First-principles data

Task: estimate the DFT-PBEsol result for rubidium cesium niobium oxide (Rb2CsNbO4) [No. 82].
Answer: density 3.863 g/cm³ and mean distance to the nearest neighbour 2.215 Å

Task: estimate the DFT-r2SCAN result for bismuth tin selenide (Bi4SnSe4) [No. 12].
Answer: density 7.296 g/cm³, mean distance to the nearest neighbour 2.875 Å, lattice constant a 14.53 Å, lattice constant b 4.277 Å, lattice constant c 10.77 Å and β of the conventional cell 120.2 °

Task: estimate the r2SCAN+D3(BJ) result for rhombohedral Sb [R-3m].
Answer: density 6.600 g/cm³, mean distance to the nearest neighbour 2.916 Å, lattice constant a 4.328 Å, lattice constant c 11.33 Å and mean distance from the Sb site to its 3 nearest neighbours 2.916 Å
In experiments on Sb (R-3m), the density is 6.68 g/cm³ (alpha (grey), rhombohedral, 298 K) and a = 4.307, c = 11.273 Å (rhombohedral, hexagonal axes).

Q: What does HSE06+D3 give for TeAsBr [No. 156]?
A: The density is 5.460 g/cm³, the mean distance to the nearest neighbour is 2.791 Å, the lattice constant a is 3.923 Å, the lattice constant c is 6.443 Å and the mean distance from the Br site to its 3 nearest neighbours is 2.864 Å.

Q: What does r2SCAN+D3(BJ) give for ScHBrI [P3m1]?
A: The density is 4.875 g/cm³, the mean distance to the nearest neighbour is 2.499 Å, the lattice constant a is 3.703 Å, the lattice constant c is 29.00 Å and the mean distance from the Sc site to its 3 nearest neighbours is 2.139 Å.

Q: What does DFT-r2SCAN give for hafnium palladium silicide (Hf2PdSi2) [No. 12]?
A: The density is 10.42 g/cm³, the mean distance to the nearest neighbour is 2.511 Å, the lattice constant a is 10.19 Å, the lattice constant b is 3.912 Å, the lattice constant c is 9.430 Å and the β of the conventional cell is 118.3 °.

Q: What does DFT-PBEsol give for Li2CdSiS2Se2 [Fmm2]?
A: The density is 3.591 g/cm³, the mean distance to the nearest neighbour is 2.295 Å, the lattice constant a is 7.785 Å, the lattice constant b is 7.984 Å and the mean distance from the Li site to its 4 nearest neighbours is 2.447 Å.

Q: What does r2SCAN+rVV10 give for calcium indium iodide (CaInI3) [No. 11]?
A: The density is 4.355 g/cm³, the mean distance to the nearest neighbour is 3.149 Å, the lattice constant a is 9.204 Å, the lattice constant b is 4.572 Å, the lattice constant c is 9.776 Å and the β of the conventional cell is 96.84 °.

Task: estimate the DFT-PBEsol result for lanthanum tin oxide (LaSnO) [No. 129].
Answer: density 6.688 g/cm³, mean distance to the nearest neighbour 2.603 Å, lattice constant a 4.039 Å, lattice constant c 8.331 Å and mean distance from the La site to its 4 nearest neighbours 2.351 Å

Task: estimate the DFT-HSE06 result for Li2PbGeS3Se [Cm].
Answer: density 4.486 g/cm³, mean distance to the nearest neighbour 2.370 Å, lattice constant a 8.017 Å, lattice constant b 9.228 Å, lattice constant c 6.128 Å and β of the conventional cell 130.0 °

Q: What does DFT-PBEsol give for Ti2ReIr2CoAl2 [No. 115]?
A: The density is 11.87 g/cm³, the mean distance to the nearest neighbour is 2.599 Å, the lattice constant a is 4.250 Å, the lattice constant c is 6.033 Å and the mean distance from the Re site to its 8 nearest neighbours is 2.613 Å.

Task: estimate the DFT-PBEsol result for NbZn2Sn [P4/mmm].
Answer: density 8.568 g/cm³, mean distance to the nearest neighbour 2.854 Å, lattice constant a 4.075 Å, lattice constant c 3.996 Å and mean distance from the Sn site to its 12 nearest neighbours 2.863 Å